First-principles data

At the N12-SX level, the (10$\bar{1}$0) face of polonium (Po) [No. 166] (8.2 Å thick) (remark: doubtful: it includes the strain energy of another functional's geometry) shows an E$_{surf}$ of 0.1 J/m^2. At the DFT (PBEsol) level, strontium titanium cobalt oxide (Sr$_4$TiCoO$_8$) [No. 65] shows a cell length a of 5.358 angstrom, a b-axis length of 12.49 angstrom, a unit-cell parameter c of 5.354 angstrom, a crystallographic density D$_x$ of 5.425 g/cm^3, an average nearest-neighbor distance of 2.070 angstrom and a mean bond length at the Sr site for 9-fold coordination of 2.630 angstrom. At the DFT (r2SCAN) level, La$_2$Pt$_2$In intermetallic [No. 127] shows a DOS within ~0.4 eV of E$_F$ of 0.598 states/eV per atom. According to DFT (PBEsol), LaTa$_2$Ru$_3$ intermetallic [No. 123] has a DOS within ~0.2 eV of E$_F$ of 0.683 states/eV per atom, an isotropic shear modulus μ (Hill approximation) of 74.33 GPa, a Hill Young's modulus E$_H$ of 195.6 GPa, an elastic stiffness c11 of 334.1 GPa, an elastic stiffness c12 of 102.1 GPa and an elastic stiffness c13 of 100.3 GPa. According to optB88-vdW, palladium mercury arsenide (Pd$_5$HgAs) [No. 123] has a DOS within ~0.4 eV of E$_F$ of 0.435 states/eV per atom. At the optB88-vdW level, the (001) surface of ZrTa4C5 [I4/mmm] (11.2 Å film) shows a work function of 3.9 eV. As measured, Ta0.8Zr0.2C (alloy) has a work function of 4.01 eV (polycrystal, 1800 K, effective work function for A = 120 A/cm2/K2, vacuum hot-pressed, thermionic emission). At the r2SCAN+rVV10 level, a neutral titanium-site vacancy (site 1 of 3) in zirconium titanium niobium nitride (Zr$_2$Ti$_3$NbN$_6$) [No. 25] (vs. pure elements, 48 atoms/cell) shows an E$_f$ of 2.4 eV. According to DFT (r2SCAN), the (10$\bar{1}$0) face of hafnium iridium aluminum silicide (Hf$_3$IrAl$_3$Si$_2$) [No. 189] (17.0 Å thick) has a DOS within ~0.2 eV of E$_F$ of 0.528 states/eV per atom.